DFT results

Crystal  Symmetry  Method  Remark  Mixing enthalpy with respect to P21/c RhP$_{2}$ and P21/c IrP$_{2}$ [meV atom⁻¹]
triclinic RhIr$_{3}$P$_{8}$  #1  WC  doubtful: it includes the strain energy of another functional's geometry  -0.592